First-principles data

1. Te diffusion in bulk fcc Ag: DFT-PBEsol (remark: the same calculation in r2SCAN missed its lab check) ΔE_sub of Te relative to the most stable Te state there 0.00 eV, energy of the Te_Ag–V_Ag pair relative to the most stable Te state there 0.69 eV